r2SCAN+rVV10 gives Mg$_3$InSc$_4$Ni$_2$ (Amm2, no. 38) an enthalpy of formation of -0.32 eV atom⁻¹.